Simulation summary

Compound  Symmetry  Case  Functional  Result
fcc Ag  -  -1.5% biaxial strain in the (111) plane  PBEsol+D3(BJ)  DOS near EF (about ±0.2 eV) 0.251 states/eV per atom; average Fermi velocity 14.48 10⁵ m/s
Mg₃ZnV₂O₈  R3̄m, No. 166  -2.4% uniaxial strain along [0001]  MACE-MPA-0 (machine-learned potential)  cell volume per atom 10.8 Å^3/atom